Relaxed structures from a DFT study of these cases, among others:
- the reaction Hf(C2H5)3* + F* + C2H6(g) → Hf(C2H5)4* + HF(g) at a top Hf atom (originally bonded to 6 F) on HfF4(-111)
- the reaction Hf(C2H5)4* → Hf vacancy + Hf(C2H5)4(g) at a top Hf atom (originally bonded to 6 F) on HfF4(-111)
- the reaction Hf* + 4 F* → Hf vacancy + HfF4(g) at a top Hf atom (originally bonded to 6 F) on HfF4(-111)
- the reaction Hf* + 4 F* + 4 C2H6(g) → Hf vacancy + Hf(C2H5)4(g) + 4 HF(g) at a top Hf atom (originally bonded to 6 F) on HfF4(-111)
- the etch reaction HfF4(s) + 4 C2H6(g) → Hf(C2H5)4(g) + 4 HF(g) of bulk HfF4 (C2/c)
- the reaction Hf(C2H5)3* + F* + Zn(C2H5)2(g) → Hf(C2H5)4* + ZnF(C2H5)(g) at a top Hf atom (originally bonded to 6 F) on HfF4(-111)
- the reaction Hf* + 4 F* + 4 Zn(C2H5)2(g) → Hf vacancy + Hf(C2H5)4(g) + 4 ZnF(C2H5)(g) at a top Hf atom (originally bonded to 6 F) on HfF4(-111)
- a top Hf atom (originally bonded to 6 F) carrying 3 C2H5 (the surface has 3 F fewer) on HfF4(-111)

They can include metastable forms and reference structures, such as a clean host or a free molecule. Learned potentials proposed many of the starting structures, and made any amorphous part.

A slab (C8F152H20Hf39), relaxed in r2SCAN+rVV10 with the first 69 atoms held:
219
Lattice="12.5099 0 0 -5.5877 14.193 0 0 0 35" pbc="T T F"
F 2.806 2.562 6
F 9.289 7.303 6.003
F 3.25 12.025 6.001
F 7.399 2.317 6.46
F 1.357 7.042 6.458
F 7.832 11.774 6.458
F 9.179 4.508 6.99
F 3.135 9.234 7.002
F -2.896 13.965 7
Hf 2.873 1.562 7.592
Hf 9.352 6.297 7.591
Hf 3.318 11.026 7.593
F 4.962 1.694 7.654
F -1.068 6.424 7.657
F 5.406 11.157 7.656
F 10.967 2.08 7.878
F 4.935 6.812 7.878
F -1.099 11.543 7.879
F 0.926 1.595 8.066
F 7.404 6.326 8.066
F 1.37 11.058 8.068
Hf 6.797 2.468 8.224
Hf 0.766 7.2 8.225
Hf 7.242 11.93 8.226
F 5.95 4.295 8.403
F -0.084 9.026 8.404
F 6.392 13.757 8.407
F 2.838 3.26 8.813
F 9.318 7.992 8.816
F 3.283 12.723 8.813
F 7.476 0.687 8.967
F 1.449 5.42 8.967
F 7.925 10.15 8.967
F 8.323 3.148 9.326
F 2.291 7.88 9.329
F -3.742 12.61 9.329
F 3.163 0.768 9.55
Hf 11.789 1.54 9.489
F 9.638 5.498 9.549
Hf 5.758 6.271 9.489
Hf -0.275 11.001 9.49
F 3.607 10.232 9.551
F 9.937 0.584 9.859
F 3.909 5.311 9.859
F -2.126 10.045 9.86
F 5.786 2.323 10.029
F 0.604 3.093 10.028
F -0.245 7.053 10.029
F 7.082 7.824 10.027
F 6.231 11.78 10.029
F 1.05 12.554 10.03
F 10.603 3.17 10.136
F 4.571 7.9 10.135
F -1.461 12.632 10.136
F 0.861 0.434 10.394
F 7.336 5.162 10.395
F 1.303 9.893 10.395
Hf 2.266 4.192 10.596
Hf 8.743 8.924 10.597
Hf 2.71 13.655 10.597
F 3.833 2.986 11.087
Hf 9.09 4.203 11.057
F -2.197 7.72 11.088
Hf 3.058 8.934 11.057
F 4.281 12.452 11.087
Hf -2.975 13.665 11.057
F 6.87 0.623 11.476
F 0.838 5.354 11.476
F 7.316 10.086 11.477
F 11.571 1.53 11.604
F 5.521 6.247 11.623
F -0.548 10.919 11.615
F 4.404 0.501 11.704
F -1.62 5.222 11.678
F 4.829 9.971 11.707
F 7.526 2.999 11.78
F 1.459 7.767 11.788
F -4.557 12.481 11.78
Hf 5.539 2.191 12.043
Hf -0.501 6.919 12.045
Hf 5.991 11.645 12.053
F 9.239 0.435 12.199
F 3.201 5.149 12.243
F -2.851 9.86 12.247
F 1.705 3.057 12.302
F 8.171 7.79 12.301
F 2.146 12.562 12.373
F 2.093 0.636 12.637
F 9.891 3.034 12.605
F 8.55 5.345 12.642
F 3.841 7.771 12.592
F -2.207 12.462 12.585
F 2.49 10.071 12.652
F 5.494 4.087 12.792
F 5.92 13.565 12.771
F -0.588 8.81 12.912
Hf 10.654 1.277 13.403
F 3.945 2.249 13.448
F -2.111 6.932 13.379
F 4.361 11.719 13.425
Hf 4.61 6.02 13.457
Hf -1.462 10.717 13.475
F 0.132 1.536 13.835
F 6.35 1.548 13.814
F 0.287 6.334 13.826
F 0.53 11.073 13.809
F 6.757 11.071 13.839
F 6.602 6.25 13.872
Hf 2.06 2.131 14.177
Hf 8.533 6.87 14.174
Hf 2.487 11.495 14.167
F 8.761 1.474 14.304
F 2.694 6.341 14.325
F -3.35 10.952 14.366
F 1.49 4.07 14.524
F 7.853 8.782 14.543
F 2.031 13.478 14.772
F -1.349 12.275 14.92
F 10.764 0.017 15.039
F 2.636 0.241 14.984
F 10.767 2.718 14.961
F 9.257 5.016 14.978
F 4.749 7.499 14.981
F 3.178 9.672 15.007
F 4.631 4.753 15.052
F -1.328 9.645 15.255
Hf 7.258 1.171 15.65
F -2.535 7.353 15.625
F 5.297 0.194 15.738
F -0.615 4.872 15.735
Hf 1.225 5.926 15.654
Hf 7.656 10.592 15.738
F 3.925 11.895 15.717
F 3.418 2.48 15.771
F 5.769 9.698 15.78
F 0.962 2.122 16.013
F 7.595 6.796 16.025
F 1.468 11.426 15.974
F 6.506 12.326 16.008
F 5.979 2.663 16.079
F -0.028 7.462 16.128
F 8.521 2.715 16.393
Hf 10.165 3.99 16.481
F 2.699 4.792 16.482
F -3.427 12.048 16.544
Hf -1.977 13.449 16.494
F 2.593 7.379 16.582
Hf 4.157 8.701 16.621
F -3.463 9.418 16.573
F 9.03 0.401 16.715
Hf 4.848 13.207 16.885
Hf 4.4 3.825 17.092
F 6.065 4.937 17.101
Hf -1.663 8.527 17.159
F 1.983 0.245 17.424
F 0.118 9.654 17.415
F -0.651 12.102 17.387
F 11.848 0.311 17.539
F 11.347 2.653 17.504
F 8.676 4.843 17.513
F 5.423 7.329 17.458
F 2.64 9.808 17.513
F 6.861 0.689 17.573
F 0.907 5.683 17.661
F 7.24 10.602 17.702
F 2.931 12.433 17.933
F -1.548 5.045 18.026
F 9.328 7.272 18.002
Hf 1.217 11.282 18.047
Hf 0.781 1.861 18.071
F 2.598 2.705 18.107
Hf 7.329 6.412 18.08
F 4.289 0.19 18.156
F 4.931 9.656 18.185
F 5.386 12.185 18.448
F 5.235 2.543 18.557
F 4.023 4.912 18.598
F -2.067 9.749 18.558
F -0.715 7.421 18.714
H 7.724 8.879 19.077
H -3.713 12.401 19.097
F 0.428 3.634 19.194
F 0.758 13.01 19.274
Hf 5.866 0.8 19.449
F 7.04 5.187 19.49
Hf -0.103 5.621 19.478
C 7.241 8.027 19.57
F 0.723 1.014 19.742
F 1.314 10.469 19.734
H 6.185 8.229 19.774
Hf 6.196 10.713 19.834
H 3.259 8.68 20.007
F 7.484 1.426 20.175
C -3.586 12.226 20.174
H -3.599 10.085 20.312
H 4.506 7.503 20.42
H -2.506 12.224 20.369
F 1.372 6.222 20.472
H 9.013 7.326 20.64
C -4.246 10.911 20.608
H 6.178 13.358 20.564
H -4.006 13.092 20.684
F -1.429 5.362 20.792
C 7.984 7.633 20.849
C 3.963 8.379 20.788
F 4.723 0.72 20.936
H 4.613 12.634 20.871
C 5.695 12.495 21.045
C 4.882 9.539 21.184
H 7.488 6.791 21.332
H 3.354 8.028 21.625
H 8.044 8.448 21.573
H 4.263 10.323 21.643
H 8.212 10.872 21.705
H 5.562 9.219 21.992
C 5.983 12.519 22.545
H 7.058 12.508 22.738
H 5.579 13.411 23.034
H 5.555 11.652 23.055

A slab (C8F152H20Hf39), relaxed in r2SCAN+rVV10 with the first 69 atoms held:
219
Lattice="12.5099 0 0 -5.5877 14.193 0 0 0 35" pbc="T T F"
F 2.806 2.562 6
F 9.289 7.303 6.003
F 3.25 12.025 6.001
F 7.399 2.317 6.46
F 1.357 7.042 6.458
F 7.832 11.774 6.458
F 9.179 4.508 6.99
F 3.135 9.234 7.002
F -2.896 13.965 7
Hf 2.873 1.562 7.592
Hf 9.352 6.297 7.591
Hf 3.318 11.026 7.593
F 4.962 1.694 7.654
F -1.068 6.424 7.657
F 5.406 11.157 7.656
F 10.967 2.08 7.878
F 4.935 6.812 7.878
F -1.099 11.543 7.879
F 0.926 1.595 8.066
F 7.404 6.326 8.066
F 1.37 11.058 8.068
Hf 6.797 2.468 8.224
Hf 0.766 7.2 8.225
Hf 7.242 11.93 8.226
F 5.95 4.295 8.403
F -0.084 9.026 8.404
F 6.392 13.757 8.407
F 2.838 3.26 8.813
F 9.318 7.992 8.816
F 3.283 12.723 8.813
F 7.476 0.687 8.967
F 1.449 5.42 8.967
F 7.925 10.15 8.967
F 8.323 3.148 9.326
F 2.291 7.88 9.329
F -3.742 12.61 9.329
F 3.163 0.768 9.55
Hf 11.789 1.54 9.489
F 9.638 5.498 9.549
Hf 5.758 6.271 9.489
Hf -0.275 11.001 9.49
F 3.607 10.232 9.551
F 9.937 0.584 9.859
F 3.909 5.311 9.859
F -2.126 10.045 9.86
F 5.786 2.323 10.029
F 0.604 3.093 10.028
F -0.245 7.053 10.029
F 7.082 7.824 10.027
F 6.231 11.78 10.029
F 1.05 12.554 10.03
F 10.603 3.17 10.136
F 4.571 7.9 10.135
F -1.461 12.632 10.136
F 0.861 0.434 10.394
F 7.336 5.162 10.395
F 1.303 9.893 10.395
Hf 2.266 4.192 10.596
Hf 8.743 8.924 10.597
Hf 2.71 13.655 10.597
F 3.833 2.986 11.087
Hf 9.09 4.203 11.057
F -2.197 7.72 11.088
Hf 3.058 8.934 11.057
F 4.281 12.452 11.087
Hf -2.975 13.665 11.057
F 6.87 0.623 11.476
F 0.838 5.354 11.476
F 7.316 10.086 11.477
F 11.572 1.53 11.604
F 5.521 6.247 11.623
F -0.548 10.918 11.614
F 4.404 0.5 11.704
F -1.619 5.222 11.678
F 4.829 9.971 11.706
F 7.527 2.999 11.78
F 1.459 7.766 11.788
F -4.559 12.481 11.781
Hf 5.539 2.192 12.043
Hf -0.502 6.918 12.046
Hf 5.991 11.644 12.053
F 9.239 0.436 12.198
F 3.201 5.149 12.245
F -2.85 9.86 12.247
F 1.705 3.057 12.303
F 8.172 7.793 12.305
F 2.148 12.563 12.374
F 2.093 0.637 12.636
F 9.891 3.034 12.605
F 8.55 5.346 12.642
F 3.842 7.771 12.593
F -2.207 12.461 12.585
F 2.49 10.069 12.653
F 5.494 4.086 12.792
F 5.918 13.565 12.773
F -0.588 8.81 12.912
Hf 10.655 1.277 13.4
F 3.946 2.248 13.448
F -2.112 6.933 13.379
F 4.361 11.718 13.424
Hf 4.611 6.02 13.458
Hf -1.462 10.717 13.475
F 0.133 1.538 13.833
F 6.353 1.549 13.813
F 0.288 6.334 13.827
F 0.529 11.079 13.806
F 6.755 11.071 13.841
F 6.602 6.248 13.872
Hf 2.061 2.131 14.176
Hf 8.533 6.87 14.178
Hf 2.487 11.492 14.168
F 8.764 1.466 14.304
F 2.696 6.345 14.328
F -3.35 10.949 14.367
F 1.494 4.071 14.525
F 7.843 8.781 14.553
F 2.03 13.476 14.777
F -1.351 12.275 14.919
F 10.775 0.024 15.044
F 2.637 0.24 14.982
F 10.769 2.718 14.957
F 9.266 5.018 14.975
F 4.753 7.501 14.983
F 3.183 9.673 15.01
F 4.629 4.752 15.051
F -1.318 9.647 15.256
Hf 7.258 1.171 15.649
F -2.533 7.357 15.623
F 5.296 0.193 15.736
F -0.61 4.87 15.736
Hf 1.227 5.928 15.655
Hf 7.656 10.595 15.742
F 3.925 11.903 15.714
F 3.416 2.479 15.769
F 5.761 9.713 15.793
F 0.961 2.12 16.014
F 7.596 6.786 16.027
F 1.466 11.417 15.972
F 6.512 12.332 16.01
F 5.973 2.658 16.078
F -0.028 7.462 16.129
F 8.515 2.723 16.381
Hf 10.169 3.988 16.478
F 2.7 4.794 16.484
F -3.428 12.051 16.546
Hf -1.976 13.448 16.492
F 2.597 7.383 16.587
Hf 4.165 8.699 16.627
F -3.45 9.431 16.567
F 9.036 0.415 16.715
Hf 4.847 13.214 16.88
Hf 4.399 3.82 17.092
F 6.069 4.925 17.099
Hf -1.664 8.531 17.159
F 1.984 0.245 17.421
F 0.125 9.648 17.42
F -0.652 12.098 17.384
F 11.347 2.646 17.5
F 8.683 4.843 17.508
F 5.43 7.314 17.457
F 2.658 9.821 17.513
F 11.849 0.3 17.571
F 6.861 0.686 17.572
F 0.909 5.688 17.661
F 7.241 10.587 17.704
F 2.916 12.453 17.923
F -1.545 5.042 18.025
F 9.307 7.289 17.994
Hf 1.219 11.282 18.046
Hf 0.784 1.86 18.072
F 2.601 2.707 18.103
Hf 7.325 6.392 18.087
F 4.289 0.187 18.155
F 4.935 9.604 18.226
F 5.359 12.14 18.414
F 5.236 2.54 18.558
F 4.028 4.91 18.598
F -2.06 9.751 18.561
F -0.73 7.416 18.715
H 7.553 8.859 19.113
H -3.701 12.436 19.114
F 0.431 3.634 19.189
F 0.749 13.005 19.277
Hf 5.867 0.797 19.45
F 7.06 5.139 19.479
Hf -0.104 5.619 19.478
C 7.22 7.95 19.633
F 1.334 10.467 19.732
F 0.761 1.025 19.75
Hf 6.191 10.745 19.854
H 6.179 8.043 19.959
F 7.49 1.409 20.179
C -3.553 12.227 20.181
H -3.631 10.085 20.266
H -2.47 12.184 20.351
F 1.373 6.237 20.459
H 9.19 7.516 20.469
H 6.27 13.394 20.472
C -4.247 10.924 20.594
H 4.269 8.878 20.682
H -3.934 13.092 20.725
F -1.415 5.345 20.802
C 8.154 7.619 20.801
H 4.652 12.784 20.757
F 4.723 0.725 20.936
C 5.716 12.589 20.976
C 4.848 9.641 21.22
H 7.864 6.677 21.267
H 4.114 10.425 21.466
H 8.152 8.386 21.578
H 8.222 10.854 21.691
H 5.924 8.103 22.329
C 5.402 9.042 22.519
C 5.947 12.671 22.483
H 6.994 12.493 22.739
H 5.681 13.651 22.891
H 6.113 9.708 23.016
H 5.352 11.929 23.02
H 4.61 8.826 23.242

A slab (C8F152H20Hf39), relaxed in r2SCAN+rVV10 with the first 69 atoms held:
219
Lattice="12.5099 0 0 -5.5877 14.193 0 0 0 35" pbc="T T F"
F 2.806 2.562 6
F 9.289 7.303 6.003
F 3.25 12.025 6.001
F 7.399 2.317 6.46
F 1.357 7.042 6.458
F 7.832 11.774 6.458
F 9.179 4.508 6.99
F 3.135 9.234 7.002
F -2.896 13.965 7
Hf 2.873 1.562 7.592
Hf 9.352 6.297 7.591
Hf 3.318 11.026 7.593
F 4.962 1.694 7.654
F -1.068 6.424 7.657
F 5.406 11.157 7.656
F 10.967 2.08 7.878
F 4.935 6.812 7.878
F -1.099 11.543 7.879
F 0.926 1.595 8.066
F 7.404 6.326 8.066
F 1.37 11.058 8.068
Hf 6.797 2.468 8.224
Hf 0.766 7.2 8.225
Hf 7.242 11.93 8.226
F 5.95 4.295 8.403
F -0.084 9.026 8.404
F 6.392 13.757 8.407
F 2.838 3.26 8.813
F 9.318 7.992 8.816
F 3.283 12.723 8.813
F 7.476 0.687 8.967
F 1.449 5.42 8.967
F 7.925 10.15 8.967
F 8.323 3.148 9.326
F 2.291 7.88 9.329
F -3.742 12.61 9.329
F 3.163 0.768 9.55
Hf 11.789 1.54 9.489
F 9.638 5.498 9.549
Hf 5.758 6.271 9.489
Hf -0.275 11.001 9.49
F 3.607 10.232 9.551
F 9.937 0.584 9.859
F 3.909 5.311 9.859
F -2.126 10.045 9.86
F 5.786 2.323 10.029
F 0.604 3.093 10.028
F -0.245 7.053 10.029
F 7.082 7.824 10.027
F 6.231 11.78 10.029
F 1.05 12.554 10.03
F 10.603 3.17 10.136
F 4.571 7.9 10.135
F -1.461 12.632 10.136
F 0.861 0.434 10.394
F 7.336 5.162 10.395
F 1.303 9.893 10.395
Hf 2.266 4.192 10.596
Hf 8.743 8.924 10.597
Hf 2.71 13.655 10.597
F 3.833 2.986 11.087
Hf 9.09 4.203 11.057
F -2.197 7.72 11.088
Hf 3.058 8.934 11.057
F 4.281 12.452 11.087
Hf -2.975 13.665 11.057
F 6.87 0.623 11.476
F 0.838 5.354 11.476
F 7.316 10.086 11.477
F 11.567 1.535 11.603
F 5.511 6.223 11.618
F -0.553 10.917 11.613
F 4.404 0.5 11.704
F -1.621 5.227 11.679
F 4.828 9.968 11.712
F 7.507 3.014 11.787
F 1.456 7.769 11.788
F -4.546 12.47 11.778
Hf 5.538 2.189 12.044
Hf -0.499 6.921 12.042
Hf 5.993 11.645 12.059
F 9.232 0.433 12.205
F 3.201 5.136 12.247
F 1.703 3.052 12.298
F 8.174 7.799 12.3
F -2.854 9.862 12.25
F 2.148 12.558 12.367
F 2.086 0.629 12.641
F 9.88 3.045 12.602
F 8.55 5.356 12.635
F 3.834 7.748 12.581
F -2.204 12.464 12.592
F 2.498 10.073 12.654
F 5.934 13.566 12.74
F 5.475 4.081 12.847
F -0.59 8.811 12.909
Hf 10.645 1.275 13.407
F 3.936 2.244 13.438
F -2.103 6.936 13.388
F 4.366 11.727 13.436
Hf 4.612 6.008 13.46
Hf -1.465 10.719 13.475
F 6.324 1.543 13.82
F 0.128 1.558 13.833
F 0.297 6.335 13.82
F 6.6 6.283 13.834
F 0.528 11.07 13.805
F 6.754 11.064 13.852
Hf 2.057 2.128 14.168
Hf 8.534 6.872 14.155
Hf 2.492 11.509 14.174
F 8.732 1.518 14.297
F 2.709 6.299 14.329
F -3.353 10.941 14.39
F 1.483 4.071 14.513
F 7.849 8.77 14.567
F 1.997 13.484 14.743
F 4.734 7.523 14.942
F -1.353 12.271 14.924
F 10.752 0.027 14.987
F 2.638 0.249 14.988
F 10.752 2.724 14.969
F 9.241 5.01 14.969
F 3.166 9.674 15.005
F 4.737 4.834 15.161
F -1.34 9.624 15.249
Hf 1.215 5.899 15.646
F -2.574 7.34 15.638
Hf 7.254 1.166 15.652
F -0.632 4.858 15.726
F 3.905 11.907 15.747
F 5.286 0.2 15.755
F 3.437 2.508 15.754
F 5.763 9.67 15.812
Hf 7.639 10.593 15.771
F 0.979 2.152 16.008
F 7.552 6.74 15.993
F 1.45 11.428 15.967
F 6.466 12.292 16.043
F 5.99 2.682 16.096
F -0.065 7.417 16.118
F 8.521 2.718 16.436
Hf 10.143 3.991 16.479
F 2.715 4.793 16.472
Hf -1.983 13.441 16.493
F 2.543 7.377 16.553
Hf 4.13 8.672 16.596
F -3.471 9.42 16.607
F -3.441 12.049 16.568
F 8.969 0.381 16.657
Hf 4.835 13.213 16.956
Hf 4.403 3.822 17.111
Hf -1.654 8.523 17.139
F 6.147 4.866 17.347
F 0.158 9.6 17.342
F 2.003 0.246 17.424
F 11.919 0.357 17.359
F 5.32 7.211 17.404
F -0.671 12.07 17.38
F 11.327 2.664 17.517
F 8.637 4.892 17.5
F 2.646 9.797 17.512
F 6.843 0.698 17.589
F 0.893 5.632 17.648
F 7.201 10.611 17.731
F 2.874 12.391 17.943
Hf 0.772 1.854 18.045
F -1.578 5.044 18.026
Hf 7.341 6.478 18.037
F 9.331 7.276 18.024
Hf 1.183 11.248 18.032
F 2.602 2.696 18.091
F 4.283 0.145 18.177
F 4.908 9.545 18.213
F -1.97 9.793 18.513
F 5.216 2.518 18.577
F 3.985 4.886 18.622
F -0.713 7.407 18.703
F 7.183 8.273 18.778
C 5.38 12.495 18.926
H 9.82 0.215 18.969
H 4.822 11.578 19.14
H 6.454 12.446 19.114
F 0.424 3.606 19.201
H -3.481 11.8 19.324
F 0.73 12.98 19.286
Hf 5.854 0.769 19.458
Hf -0.115 5.602 19.47
F 0.679 0.929 19.683
F 7.289 5.636 19.717
F 1.25 10.423 19.718
C 4.719 13.672 19.653
Hf 6.335 10.055 19.921
H 11.029 0.062 20.219
F 7.485 1.359 20.203
H -3.471 9.391 20.181
H 5.396 7.449 20.273
H 3.267 8.872 20.335
H 3.909 13.359 20.31
C -3.489 11.548 20.391
F 1.366 6.207 20.451
C 8.406 10.16 20.627
H -2.449 11.604 20.733
F -1.416 5.307 20.798
F 4.7 0.736 20.94
C 5.321 8.354 20.888
H -4.036 12.338 20.913
C 3.846 8.596 21.223
H 3.364 7.706 21.638
H 4.638 11.46 21.562
H 6.181 12.262 21.562
H 8.366 9.949 21.704
C 5.719 11.269 21.682
H 5.89 8.126 21.801
H 3.715 9.402 21.946
C 5.979 10.782 23.11
H 5.523 9.808 23.298
H 7.049 10.676 23.303
H 5.586 11.472 23.864

A slab (C8F152H20Hf39), relaxed in r2SCAN+rVV10 with the first 69 atoms held:
219
Lattice="12.5099 0 0 -5.5877 14.193 0 0 0 35" pbc="T T F"
F 2.806 2.562 6
F 9.289 7.303 6.003
F 3.25 12.025 6.001
F 7.399 2.317 6.46
F 1.357 7.042 6.458
F 7.832 11.774 6.458
F 9.179 4.508 6.99
F 3.135 9.234 7.002
F -2.896 13.965 7
Hf 2.873 1.562 7.592
Hf 9.352 6.297 7.591
Hf 3.318 11.026 7.593
F 4.962 1.694 7.654
F -1.068 6.424 7.657
F 5.406 11.157 7.656
F 10.967 2.08 7.878
F 4.935 6.812 7.878
F -1.099 11.543 7.879
F 0.926 1.595 8.066
F 7.404 6.326 8.066
F 1.37 11.058 8.068
Hf 6.797 2.468 8.224
Hf 0.766 7.2 8.225
Hf 7.242 11.93 8.226
F 5.95 4.295 8.403
F -0.084 9.026 8.404
F 6.392 13.757 8.407
F 2.838 3.26 8.813
F 9.318 7.992 8.816
F 3.283 12.723 8.813
F 7.476 0.687 8.967
F 1.449 5.42 8.967
F 7.925 10.15 8.967
F 8.323 3.148 9.326
F 2.291 7.88 9.329
F -3.742 12.61 9.329
F 3.163 0.768 9.55
Hf 11.789 1.54 9.489
F 9.638 5.498 9.549
Hf 5.758 6.271 9.489
Hf -0.275 11.001 9.49
F 3.607 10.232 9.551
F 9.937 0.584 9.859
F 3.909 5.311 9.859
F -2.126 10.045 9.86
F 5.786 2.323 10.029
F 0.604 3.093 10.028
F -0.245 7.053 10.029
F 7.082 7.824 10.027
F 6.231 11.78 10.029
F 1.05 12.554 10.03
F 10.603 3.17 10.136
F 4.571 7.9 10.135
F -1.461 12.632 10.136
F 0.861 0.434 10.394
F 7.336 5.162 10.395
F 1.303 9.893 10.395
Hf 2.266 4.192 10.596
Hf 8.743 8.924 10.597
Hf 2.71 13.655 10.597
F 3.833 2.986 11.087
Hf 9.09 4.203 11.057
F -2.197 7.72 11.088
Hf 3.058 8.934 11.057
F 4.281 12.452 11.087
Hf -2.975 13.665 11.057
F 6.87 0.623 11.476
F 0.838 5.354 11.476
F 7.316 10.086 11.477
F 11.568 1.527 11.607
F 5.518 6.233 11.624
F -0.546 10.925 11.609
F 4.407 0.5 11.701
F -1.624 5.228 11.688
F 4.831 9.968 11.71
F 7.514 3.011 11.784
F 1.459 7.765 11.786
F -4.555 12.477 11.779
Hf 5.538 2.19 12.046
Hf -0.5 6.923 12.044
Hf 5.987 11.646 12.049
F 9.237 0.432 12.203
F 3.202 5.139 12.247
F -2.848 9.863 12.243
F 1.702 3.048 12.294
F 8.175 7.795 12.309
F 2.147 12.568 12.373
F 2.092 0.63 12.64
F 9.884 3.03 12.603
F 8.552 5.353 12.638
F 3.833 7.755 12.579
F 2.494 10.081 12.645
F -2.201 12.469 12.587
F 5.48 4.081 12.835
F 5.922 13.562 12.767
F -0.578 8.817 12.89
Hf 10.653 1.267 13.411
F 3.941 2.24 13.441
F -2.107 6.956 13.397
F 4.362 11.722 13.43
Hf 4.612 6.016 13.462
Hf -1.458 10.72 13.467
F 0.133 1.528 13.838
F 6.349 1.551 13.821
F 0.291 6.34 13.823
F 0.53 11.085 13.799
F 6.757 11.073 13.833
F 6.605 6.257 13.859
Hf 2.057 2.132 14.171
Hf 8.536 6.855 14.177
Hf 2.485 11.507 14.171
F 8.76 1.481 14.31
F 2.702 6.319 14.324
F -3.351 10.96 14.352
F 1.487 4.072 14.503
F 7.851 8.767 14.563
F 2.036 13.485 14.774
F 4.742 7.532 14.931
F -1.353 12.267 14.931
F 10.762 0.012 15.039
F 2.637 0.245 14.992
F 10.776 2.715 14.961
F 9.27 4.997 14.954
F 3.151 9.678 14.993
F 4.681 4.81 15.133
F -1.328 9.619 15.219
F 5.303 0.186 15.742
Hf 7.263 1.172 15.66
F -0.605 4.866 15.734
Hf 1.223 5.926 15.65
F -2.548 7.308 15.67
Hf 7.654 10.596 15.711
F 3.921 11.892 15.734
F 3.432 2.492 15.752
F 5.75 9.712 15.758
F 0.976 2.139 16.011
F 7.58 6.743 16.021
F 1.446 11.431 15.969
F 6.504 12.317 16.028
F 5.979 2.666 16.092
F -0.034 7.464 16.119
F 8.529 2.713 16.406
Hf 10.172 3.988 16.476
F 2.674 4.766 16.479
F -3.424 9.451 16.54
F -3.439 12.056 16.549
Hf -1.98 13.449 16.499
F 2.591 7.374 16.559
Hf 4.141 8.712 16.591
F 9.037 0.392 16.726
Hf 4.854 13.189 16.926
Hf 4.384 3.814 17.107
Hf -1.672 8.531 17.152
F 6.105 4.875 17.255
F 1.99 0.251 17.44
F 5.396 7.288 17.369
F 0.069 9.666 17.392
F -0.669 12.099 17.401
F 11.858 0.332 17.534
F 11.355 2.667 17.511
F 8.681 4.864 17.479
F 2.601 9.795 17.496
F 6.865 0.698 17.583
F 0.912 5.724 17.659
F 7.23 10.528 17.655
F 2.889 12.434 17.926
F -1.551 5.061 18.017
F 9.226 7.322 18.036
Hf 1.203 11.279 18.048
F 4.302 0.21 18.144
Hf 0.788 1.864 18.07
F 2.628 2.7 18.092
Hf 7.324 6.4 18.087
F 4.882 9.617 18.184
F 5.344 12.241 18.52
F 5.237 2.553 18.582
F 3.99 4.936 18.592
H 6.867 8.784 18.612
F -2.108 9.682 18.602
F -0.761 7.412 18.701
H -4.915 12.792 18.885
F 0.465 3.67 19.155
F 0.743 13.005 19.287
Hf 5.87 0.798 19.459
Hf -0.103 5.631 19.471
C 6.975 8.117 19.471
H -2.743 11.703 19.462
F 7.284 5.283 19.608
F 1.239 10.428 19.718
F 0.751 1.124 19.786
H 5.034 7.112 19.751
Hf 6.402 10.571 19.876
C -4.784 12.341 19.874
H 7.89 8.305 20.03
H 3.781 11.405 20.148
F 7.492 1.424 20.178
C -3.29 12.315 20.186
H -2.858 13.323 20.183
C 5.733 7.762 20.287
F 1.36 6.294 20.448
H 5.121 8.609 20.635
H 7.22 13.032 20.564
F -1.403 5.325 20.799
C 4.522 11.136 20.911
F 4.732 0.763 20.951
H 6.048 7.226 21.181
H -3.075 11.89 21.169
H 4.839 12.1 21.347
H 3.342 9.419 21.542
H 8.387 9.908 21.605
C 7.328 10.116 21.835
C 3.843 10.284 21.985
H 6.933 9.168 22.225
H 3.073 10.84 22.53
H 7.696 12.121 22.63
H 4.554 9.906 22.724
C 7.259 11.172 22.944
H 6.227 11.377 23.236
H 7.791 10.857 23.847
